{"compound": "HfZr3STe7", "space_group": "P3m1", "system": "neutral Zr-on-Te antisite (site 4 of 7), 48-atom cell", "method": "HSE06+D3(BJ)", "electronic DOS in a window of about ±0.4 eV centered on the Fermi energy [states/eV per atom]": 0.272}
{"compound": "ScPt4Al3", "space_group": "R-3m", "method": "HSE12s", "electronic DOS in a window of about ±0.2 eV centered on the Fermi energy [states/eV per atom]": 0.244}
{"compound": "(100) Mg₄MnSTe₄ surface", "space_group": "I-4", "system": "thickness t = 4.9 Å", "method": "DFT-PBEsol", "electron affinity (EA) [eV]": 4.19}
{"compound": "Pt₃SSe₄Te", "space_group": "P3m1", "system": "neutral sulfur vacancy (V_S), periodic cell with 36 atoms", "method": "DFT-r2SCAN", "electronic DOS in a window of about ±0.4 eV centered on the Fermi energy [states/eV per atom]": 0.244}
{"compound": "CaLa2Pt2PdSn3", "space_group": "Amm2", "method": "DFT-PBEsol", "atomic volume [Å^3/atom]": 22.6}
{"compound": "(100) In₄SbSe₃ surface", "space_group": "I4/mmm", "system": "thickness t = 8.8 Å", "method": "DFT-PBEsol", "calculated energy band gap [eV]": 0.00}
{"compound": "CoHfSi", "space_group": "P4/nmm", "system": "neutral antisite silicon on the cobalt sublattice (Si_Co), periodic cell with 24 atoms", "method": "DFT-r2SCAN", "mean outward displacement of first-shell atoms from the defect site [Å]": 0.111, "maximum atomic displacement in the host lattice [Å]": 0.126}
{"compound": "Cs6Li9S2Br13", "space_group": "P1", "system": "far pair", "method": "PBEsol+SOC", "total spin moment ms of the cell [μB]": 1.997, "maximum spin magnetic moment on a single atom [μB]": 0.426, "largest orbital moment magnitude on any atom [μB]": 0.013}
{"compound": "Au₂MgYZn₂", "space_group": "P-3m1", "system": "zinc-site gallium (Ga_Zn), 1/12 substitution", "method": "r2SCAN+SOC", "remark": "doubtful: it includes the strain energy of another functional's geometry", "substitutional energy [eV]": -0.24}
{"compound": "(11-20) Al₂CuHf₂Ni₃ surface", "space_group": "P3m1", "system": "thickness t = 8.2 Å", "method": "DFT-HSE06", "remark": "doubtful: it includes the strain energy of another functional's geometry", "specific surface energy [J/m^2]": 2.19}
{"compound": "(100) ordered Ca₃Ga₀.₅Al₀.₅ surface", "space_group": "I4/mmm", "system": "thickness t = 5.2 Å", "method": "HISS", "remark": "doubtful", "electronic DOS in a window of about ±0.2 eV centered on the Fermi energy [states/eV per atom]": 0.631}
{"compound": "ordered Cd₀.₂₅Zn₀.₇₅S₀.₇₅Se₀.₂₅", "space_group": "P3m1", "system": "neutral sulfur vacancy (V_S) (next to 3 Cd and 1 Zn), periodic cell with 32 atoms", "method": "N12-SX", "calculated largest energy gap near the Fermi level [eV]": 2.438, "calculated HOMO-LUMO energy gap ΔEHL [eV]": 2.438}
{"compound": "r-BN", "space_group": "R3m", "system": "nitrogen-site carbon (C_N), 1/32 substitution", "method": "r2SCAN+rVV10", "total spin moment ms of the cell [μB]": 1, "maximum spin magnetic moment on a single atom [μB]": 0.277}
{"compound": "D022 NbPd₃", "space_group": "I4/mmm", "system": "niobium-site lead (Pb_Nb), 1/9 substitution", "method": "DFT-PBEsol", "substitutional energy [eV]": 0.99}
{"compound": "CdGeS₄Tl₂", "space_group": "I-42m", "method": "DFT-r2SCAN", "cell parameter a [Å]": 7.830, "cell parameter along the c axis [Å]": 6.577, "ρ [g cm⁻³]": 5.947, "average distance from each atom to its closest neighbor [Å]": 2.537, "shortest interatomic contact [Å]": 2.239}
{"compound": "(010) Ga₂PdY₂ surface", "space_group": "C2/m", "system": "thickness t = 8.6 Å", "method": "r2SCAN+SOC", "electronic DOS in a window of about ±0.2 eV centered on the Fermi energy [states/eV per atom]": 0.750}